Simulation summary

reduced-density amorphous InGaZnO4 (ρ = 5.24 g cm⁻³), O atom (bonded to 2 In and 2 Zn at 1.93 to 2.16 Å), pristine, quenched model 2
functional: r2SCAN with semicore states
remark: such values missed their lab check; a learned potential made the glass
C_Q(¹⁷O): 2.24 MHz